Calculated properties

Compound	Case	Method	Remark	Result
OH-terminated α-cristobalite SiO2(101) bearing 4.9 single Si–OH groups per square nanometer	O atom (in Cl3GaHHfO2; bonded to Ga and Hf) of the adsorbed product of the step Ga-O-H* + HfCl4 → Ga-O-HfCl3* + HCl (earlier: GaMe3 binds at O-H and loses Me as CH4, then H2O replaces the grafted group's Me with OH, releasing CH4 (twice)), areal coverage of 0.61 per square nanometer	r2SCAN+rVV10	the product may have lower forms	bond length O-Ga 1.79 Å; bond length O-Hf 1.88 Å; height above the adsorbate-free surface's top heavy atom 1.5 Å
clean amorphous InGaZnO4 surface	surface O atom (bonded to Ga and Zn, and to Al of the adsorbate; 1.1 Å below the adsorbate-free surface's top heavy atom) beside reacted AlEt3 (split into C4H10Al (on O) and C2H5 (on Ga)), areal coverage of 0.86 per square nanometer	r2SCAN+rVV10	one small patch, and a learned potential made the glass; other products may be lower	bond length O-Ga 1.79 Å; bond length O-Zn 2.17 Å; bond length O-Al (to the adsorbate) 1.76 Å
GaAs(110) with one OH on each surface Ga atom and one H on each surface As atom	surface O atom (bonded to Ga, and to Hf of the adsorbate; level with the adsorbate-free surface's top heavy atom) beside the adsorbed product of the step O-H* + Hf(NMe2)4 → O-Hf(NMe2)3* + HNMe2, areal coverage of 0.74 per square nanometer	r2SCAN+rVV10	the surface is metastable, as it has a lower form; the product may have lower forms	bond length O-Ga 1.80 Å; bond length O-Hf (to the adsorbate) 1.95 Å